First-principles data

[transition-state theory on rev-vdW-DF2//r2SCAN+rVV10] native oxide of molybdenum, modeled as amorphous MoO3 with 4.1 OH per nm², reaction O-H* + HfCpCl3 → O-HfCl3* + CpH (HfCpCl3 = trichloro(cyclopentadienyl)hafnium), 1.46 nm² periodic slab, gas held at 10 Pa (remark: this method missed its lab check on sticking probabilities; one patch of a glass that a learned potential made; with estimated vibrations): log10 of the first-order rate constant for reaction of the adsorbed species, in s⁻¹, at 250 °C = -0.4
[transition-state theory on HSE06-D3(BJ)//r2SCAN+rVV10] methylated a-SiO2 slab modeling SiOCH, bearing 2.8 Si-CH3 groups and 1.4 OH groups per nm², reaction O-[C3H9Si]* + Ru(EtCp)2 → O-Ru(EtCp)* + [C3H9Si]EtCp (Ru(EtCp)2 = bis(ethylcyclopentadienyl)ruthenium) at a full inhibitor layer of (dimethylamino)trimethylsilane (bound by SiMe3(NMe2) + H* → SiC3H9* + C2H7N; 0.7 per nm²), 1.45 nm² periodic slab, gas held at 10 Pa (remark: not checked against measurements; a higher saddle may lie on the way; from a constrained structure, not a true saddle; one patch of a glass that a learned potential made; the slab may have a lower form; with estimated vibrations): log10 of the first-order rate constant for reaction of the adsorbed species, in s⁻¹, at 250 °C = -25.6
[transition-state theory on optB88-vdW//r2SCAN+rVV10] bare W(110), reaction MoCl5 → MoCl4* + Cl* at a full inhibitor layer of acetylacetone (enol) (bound by Hacac → C5H7O2* + ½ H2; 2.7 per nm²), 1.48 nm² cell, gas at 10 Pa (remark: not checked against measurements; an unconfirmed saddle; other bonds change too; the inhibitors move aside, over an unknown barrier; with estimated vibrations): log10 of the first-order rate constant for reaction of the adsorbed species, in s⁻¹, at 400 °C = 7.7
[transition-state theory on HSE06-D3(BJ)//r2SCAN+rVV10] amorphous HfO2 with 6.7 OH/nm², reaction [C6H5N]H* + Hf(OtBu)4 → [C6H5N]Hf(OtBu)3* + tBuOH (Hf(OtBu)4 = tetrakis(tert-butoxo)hafnium) at a full inhibitor layer of aniline (bound by aniline + OH* → C6H6N* + H2O; 4.2 per nm²), 1.19 nm² periodic slab, gas held at 10 Pa (remark: not checked against measurements; crowded by its periodic images; from a constrained structure, not a true saddle; one patch of a glass that a learned potential made; the products lie above the transition state; with estimated vibrations): log10 of the first-order rate constant for reaction of the adsorbed species, in s⁻¹, at 250 °C = -21.0
[transition-state theory on optB88-vdW//r2SCAN+rVV10] native copper oxide modeled as Cu2O(100) with 5.6 bridging OH nm⁻², reaction O-[C3H9Si]* + Ru(EtCp)2 → O-Ru(EtCp)* + [C3H9Si]EtCp (Ru(EtCp)2 = bis(ethylcyclopentadienyl)ruthenium) at a full inhibitor layer of (dimethylamino)trimethylsilane (bound by SiMe3(NMe2) + H* → SiC3H9* + C2H7N; 2.8 per nm²), less one molecule per cell,, 1.43 nm² periodic slab, gas held at 10 Pa (remark: not checked against measurements; from a constrained structure, not a true saddle; with estimated vibrations): log10 of the first-order rate constant for reaction of the adsorbed species, in s⁻¹, at 250 °C = -36.5
[transition-state theory on HSE06-D3(BJ)//r2SCAN+rVV10] hydroxylated m-ZrO2(-111) with 4.5 × 10¹⁴ bridging OH/cm², reaction Hacac → acac* + H* (by O-H scission; Hacac = acetylacetone (enol)), 1.33 nm² periodic slab, gas held at 10 Pa (remark: r2SCAN+rVV10 missed its lab check on sticking probabilities; a lower path may exist): log10 of the first-order rate constant for reaction of the adsorbed species, in s⁻¹, at 250 °C = 12.4
[transition-state theory on rev-vdW-DF2//r2SCAN+rVV10] bare Ru(0001), reaction Ru(chd)(CO)3 → Ru(chd)(CO)3* (between the inhibitors; Ru(chd)(CO)3 = tricarbonyl(1,3-cyclohexadiene)ruthenium) at a full inhibitor layer of trimethoxy(propyl)silane (bound by Si(nPr)(OMe)3 → SiC6H15O3* + ½ H2; 1.9 per nm²), 1.57 nm² cell, gas at 10 Pa (remark: not checked against measurements; from a constrained structure, not a true saddle; the inhibitors move aside, over an unknown barrier; the top may be a constrained point on the way into the layer; with estimated vibrations): log10 of the first-order rate constant for reaction of the adsorbed species, in s⁻¹, at 250 °C = -2.9
[transition-state theory on optB88-vdW//r2SCAN+rVV10] amorphous Al2O3 with 7.2 OH/nm², reaction O-H* + AlMe2(OiPr) → O-AlMe(OiPr)* + CH4 (AlMe2(OiPr) = isopropoxodimethylaluminium) at a full inhibitor layer of acetylacetone (enol) (bound by Hacac + OH* → C5H7O2* + H2O; 3.6 per nm²), less one molecule per cell,, 1.11 nm² periodic slab, gas held at 10 Pa (remark: not checked against measurements; one patch of a glass that a learned potential made; the slab has a lower form; with estimated vibrations): log10 of the first-order rate constant for reaction of the adsorbed species, in s⁻¹, at 250 °C = 5.0
[transition-state theory on rev-vdW-DF2//r2SCAN+rVV10] non-crystalline Si3N4 with 4.3 surface NH2 and 4.3 surface NH per square nanometer, reaction [C2H3O2]* + MoO2Cl2 → Cl* + [C2H3O2]MoO2Cl at a full inhibitor layer of acetic acid (bound by AcOH + NH2* → C2H3O2* + NH3; 4.3 per nm²), 1.16 nm² periodic slab, gas held at 10 Pa (remark: not checked against measurements; from a constrained structure, not a true saddle; its edge-sharing tetrahedra may be unusually reactive; one patch of a glass that a learned potential made; the slab has a lower form; with estimated vibrations): log10 of the first-order rate constant for reaction of the adsorbed species, in s⁻¹, at 400 °C = -1.0
[transition-state theory on rev-vdW-DF2//r2SCAN+rVV10] bare TiN(100), reaction [C6H5N]H* + MoF6 → [C6H5N]MoF5* + HF at a full inhibitor layer of aniline (bound by aniline → C6H6N* + ½ H2; 4.5 per nm²), less one molecule per cell,, 1.78 nm² cell, gas at 10 Pa (remark: not checked against measurements; from a constrained structure, not a true saddle; the adsorbed precursor is ionized, so this holds only at about one per cell; the top may be a constrained point on the way into the layer; with estimated vibrations): log10 of the first-order rate constant for reaction of the adsorbed species, in s⁻¹, at 400 °C = 9.4
[transition-state theory on optB88-vdW//r2SCAN+rVV10] Mo(110) + (2×1)-O(3-fold hollow) at θ = 1/2, reaction H2 → H* + H* (on the surface's metal atoms), 1.12 nm² periodic slab, gas held at 10 Pa (remark: r2SCAN+rVV10 missed its lab check on barriers): log10 of the first-order rate constant for reaction of the adsorbed species, in s⁻¹, at 250 °C = 12.7, log10(k_−1/s⁻¹) for the reverse step at 250 °C = 6.1, log10 of the reaction probability per surface collision at 250 °C = -3.3
[transition-state theory on optB88-vdW//r2SCAN+rVV10] bare copper(111), reaction [C11H19O2]* + Ru(tmm)(CO)3 → [C11H19O2]Ru(tmm)(CO)2* + CO (Ru(tmm)(CO)3 = tricarbonyl(trimethylenemethane)ruthenium) at a full inhibitor layer of 2,2,6,6-tetramethyl-3,5-heptanedione (enol) (bound by Hthd → C11H19O2* + ½ H2; 1.3 per nm²), 1.48 nm² periodic slab, gas held at 10 Pa (remark: not checked against measurements; from a constrained structure, not a true saddle; with estimated vibrations): log10 of the first-order rate constant for reaction of the adsorbed species, in s⁻¹, at 250 °C = -3.0
[transition-state theory on ωB97M-V//r2SCAN+rVV10] amorphous TiO2 with 4.1 OH per nm², reaction Ru(tmm)(CO)3 → Ru(tmm)(CO)2* + CO (Ru(tmm)(CO)3 = tricarbonyl(trimethylenemethane)ruthenium) at a full inhibitor layer of acetylacetone (enol) (bound by Hacac + OH* → C5H7O2* + H2O; 2.0 per nm²), 1.46 nm² cell, gas at 10 Pa (remark: not checked against measurements; an unconfirmed saddle; one patch of a glass that a learned potential made; with estimated vibrations): log10 of the first-order rate constant for reaction of the adsorbed species, in s⁻¹, at 250 °C = -5.9